Computed values

nitrogen (N) in P6<sub>3</sub>/mmc, no. 194
functional: PET-MAD-S 1.6+D3(BJ) (machine-learned potential)
total-energy difference E − E_R-3c: 9.68 meV/atom

Sc4Pd2AgIn in R-3m, -1% biaxial strain in the (11-20) plane
functional: r2SCAN meta-GGA
volume: 19.3 Å^3/atom

Al<sub>4</sub>Cu<sub>2</sub>Fe in I4/mmm, no. 139
functional: optB88-vdW
remark: doubtful: it includes the strain energy of another functional's geometry
heat of formation: -0.24 eV/atom

Ag<sub>3</sub>Sr in R-3m, no. 166
functional: PET-OMat-S (machine-learned potential)
lowest q = 0 optical phonon frequency ν<sub>opt</sub> (minus sign if imaginary): 38.04 cm-1